Task: estimate the PBE result for HfTi3O8 [Immm] (+2% uniaxial strain along [010]).
Answer: a-axis length 6.645 angstrom, unit cell dimension b 6.809 angstrom, unit-cell parameter c 12.08 angstrom, density ρ 5.468 g/cc, average nearest-neighbor distance ⟨dNN⟩ 1.969 angstrom and min. Hf–1NN distance 2.069 angstrom